formula & symmetry & case & theory & remark & result \\
\hline
CdIMgP & P3m1 & -1% (0001) biaxial strain & r²SCAN+D3(BJ) & - & strain energy E$_s$ 2.123 meV atom⁻¹; average in-plane stress (σ$_{xx}$ + σ$_{yy}$)/2 (tensile > 0) -1.107 GPa \\
wurtzite AlN & P63mc & -1% uniaxial strain along [11-20] & LDA & - & strain energy E$_s$ 1.036 meV atom⁻¹; uniaxial stress σ (positive in tension) -3.289 GPa \\
ordered Zr$_{0.5}$Ti$_{0.5}$S$_2$ & I-4m2 & +2% biaxial strain in (110), no Poisson relaxation & PET-OMat-S (machine-learned potential) & - & strain energy E$_s$ 6.109 meV atom⁻¹; average in-plane stress (σ$_{xx}$ + σ$_{yy}$)/2 (tensile > 0) 2.101 GPa \\
AgIO$_4$ & I-42m & +2.4% (001) biaxial strain & PBE+D3 & - & strain energy E$_s$ 4.818 meV atom⁻¹; average in-plane stress (σ$_{xx}$ + σ$_{yy}$)/2 (tensile > 0) 1.822 GPa \\
ordered In$_{0.5}$AlGa$_{0.5}$O$_3$ & R3 & +3% (0001) biaxial strain & PBE & - & strain energy E$_s$ 23.74 meV atom⁻¹; average in-plane stress (σ$_{xx}$ + σ$_{yy}$)/2 (tensile > 0) 12.45 GPa \\
NiSi2 & Fm-3m & +2% biaxial strain in the (001) plane & PET-MAD-S 1.6 (machine-learned potential) & - & strain energy E$_s$ 8.179 meV atom⁻¹; average in-plane stress (σ$_{xx}$ + σ$_{yy}$)/2 (tensile > 0) 4.832 GPa \\
ordered ScIn$_{0.5}$Ga$_{0.5}$Se$_3$ & R3 & +1% (0001) biaxial strain & SevenNet-0 (machine-learned potential) & - & strain energy E$_s$ 1.360 meV atom⁻¹; average in-plane stress (σ$_{xx}$ + σ$_{yy}$)/2 (tensile > 0) 0.888 GPa \\
ordered Ge$_{0.2}$Sn$_{0.8}$ & R-3m & under uniaxial strain of +2.4% in the [010] direction, other dimensions fixed & SevenNet-l3i5 (machine-learned potential) & - & strain energy E$_s$ 2.876 meV atom⁻¹; uniaxial stress σ (positive in tension) 1.119 GPa \\
GeSi3 & P-4m2 & +3% biaxial strain in the (100) plane & LDA & - & strain energy E$_s$ 22.48 meV atom⁻¹; average in-plane stress (σ$_{xx}$ + σ$_{yy}$)/2 (tensile > 0) 5.757 GPa \\
Ge$_2$N$_4$Si & R3m & -1.5% (0001) biaxial strain & PET-OMat-S (machine-learned potential) & - & strain energy E$_s$ 9.101 meV atom⁻¹; average in-plane stress (σ$_{xx}$ + σ$_{yy}$)/2 (tensile > 0) -10.49 GPa \\
ordered Ga$_{0.5}$Al$_{1.5}$S$_3$ & R3 & -0.8% (0001) biaxial strain & PET-OMat-S (machine-learned potential) & - & strain energy E$_s$ 1.434 meV atom⁻¹; average in-plane stress (σ$_{xx}$ + σ$_{yy}$)/2 (tensile > 0) -1.617 GPa \\
IrO$_2$ & - & two-dimensional structure, ε$_{biax}$ = +2% in plane & r2SCAN & doubtful & strain energy E$_s$ 14.74 meV atom⁻¹ \\